DFT results

1. clean W(110), reaction [C6H5N]H* + Hf(NEtMe)4 → [C6H5N]Hf(NEtMe)3* + HNEtMe (Hf(NEtMe)4 = tetrakis(ethylmethylamido)hafnium) at a full inhibitor layer of aniline (bound by aniline → C6H6N* + ½ H2; 2.7 per nm²), 1.48 nm² cell: r²SCAN+rVV10 d_short(H-N) of the reacting pairs at the TS 1.23 angstrom, longer of the two reacting H-N distances at the TS 1.43 angstrom, d_short(Hf-N) of the reacting pairs at the TS 2.21 angstrom, longer of the two reacting Hf-N distances at the TS 4.23 angstrom